Calculations on cubic As1 Ca1 Rh1 (space group #198) with SevenNet-0 (machine-learned potential) yield an energy of formation of -0.8 eV/atom. With r2SCAN, we obtain for cubic Cl3 Hg1 K1 (space group #221) an energy of formation of -1.3 eV/atom. In experiments on Cl3 Hg1 K1 (phase not stated), the formation enthalpy is -671.1 kJ/mol, or -1.391 eV/atom. With SevenNet-l3i5 (machine-learned potential), we obtain for TaNi2P2 (space group P-3m1) an energy of formation of -0.7 eV/atom. With r2SCAN, we obtain for hexagonal Ag2 F6 U1 (space group #189) an energy of formation of -2.8 eV/atom. With LDA, we obtain for Sr3NiN2O (space group P4/mmm) (remark: not the ground state; doubtful: it includes the strain energy of another functional's geometry) an energy of formation of -1.6 eV/atom. Calculations on monoclinic Al5 Co1 Cu3 Ni1 (space group #8) with LDA (remark: doubtful: it includes the strain energy of another functional's geometry) yield an energy of formation of -0.4 eV/atom. Calculations on orthorhombic Cu1 Ga1 Hg2 S4 (space group #40) with SevenNet-l3i5 (machine-learned potential) yield an energy of formation of -0.3 eV/atom. Calculations on TiRhAgAl (space group I-4m2) with HSE06 yield an energy of formation of -0.4 eV/atom. With MACE-MPA-0 (machine-learned potential), we obtain for hexagonal Ni3 Sb1 (space group #194) an energy of formation of -0.1 eV/atom. Experiment gives Ni3 Sb1 (δ, Pmmn) a formation enthalpy of -75.3 kJ/mol. Calculations on monoclinic K4 Ni1 Pd1 S4 (space group #12) with HSE06 yield an energy of formation of -1.0 eV/atom. With SevenNet-0+D3(BJ) (machine-learned potential), we obtain for AsSeF (space group P21) an energy of formation of -0.8 eV/atom. With r2SCAN, we obtain for trigonal Cl6 Cs2 Li1 Ti1 (space group #164) an energy of formation of -2.2 eV/atom. Calculations on tetragonal Cd1 Hf1 N2 (space group #141) with TM (remark: doubtful: it includes the strain energy of another functional's geometry) yield an energy of formation of -0.8 eV/atom. With TPSS, we obtain for orthorhombic In2 Ir2 Mg1 Ni1 Zr3 (space group #38) (remark: doubtful: it includes the strain energy of another functional's geometry) an energy of formation of -0.6 eV/atom. With HSE06, we obtain for monoclinic As3 Cs2 Mg2 P3 Zn6 (space group #5) (C2 ordering, 67% unlike pairs) an energy of formation of -0.5 eV/atom. With MACE-MPA-0 (machine-learned potential), we obtain for hexagonal Ca2 In1 (space group #189) an energy of formation of -0.4 eV/atom. With HSE06+D3(BJ), we obtain for monoclinic Al4 S3 Se2 Te1 (space group #8) (remark: doubtful: it includes the strain energy of another functional's geometry) an energy of formation of -0.9 eV/atom. Calculations on trigonal Mg1 O6 W2 (space group #162) with PBEsol yield an energy of formation of -2.2 eV/atom. Calculations on orthorhombic Ag1 K1 O2 (space group #47) with AM05 (remark: doubtful: it includes the strain energy of another functional's geometry) yield an energy of formation of -0.6 eV/atom. Calculations on Au3TaSe4 (space group Imm2) with PBEsol yield an energy of formation of -0.1 eV/atom. Calculations on AgMnTiTe4 (space group Imma) with MACE-MPA-0 (machine-learned potential) yield an energy of formation of -0.4 eV/atom. With PBEsol, we obtain for monoclinic Pb3 Ru7 (space group #12) an energy of formation of 0.6 eV/atom. Calculations on cubic In4 Se4 Sn1 (space group #205) with rev-vdW-DF2 (remark: doubtful: it includes the strain energy of another functional's geometry) yield an energy of formation of -0.4 eV/atom. With r2SCAN, we obtain for orthorhombic Pd1 Pt1 Se4 (space group #29) an energy of formation of -0.2 eV/atom. Calculations on monoclinic ordered Si$_{0.125}$Ge$_{0.875}$ (space group #8) with r2SCAN-L (remark: doubtful: it includes the strain energy of another functional's geometry) yield an energy of formation of 0.0 eV/atom. Calculations on Li2LaSi2 (space group P4/mmm) with PBEsol yield an energy of formation of -0.4 eV/atom. With SevenNet-0 (machine-learned potential), we obtain for orthorhombic Au1 Ce1 O1 S1 (space group #67) an energy of formation of -1.9 eV/atom. Calculations on orthorhombic Pd1 Si2 Zr2 (space group #71) with PET-OMat-S (machine-learned potential) yield an energy of formation of -0.9 eV/atom. Calculations on trigonal Bi2 K1 Pb2 Rb1 (space group #156) with PBEsol yield an energy of formation of -0.2 eV/atom. With r2SCAN, we obtain for LaZn2GeC (space group Cmcm) an energy of formation of -0.2 eV/atom. With SevenNet-l3i5 (machine-learned potential), we obtain for monoclinic As4 Hf1 Pd4 Zr2 (space group #6) an energy of formation of -0.8 eV/atom. Calculations on tetragonal Ag1 Ba1 P1 S4 (space group #82) with HSE06 yield an energy of formation of -0.9 eV/atom.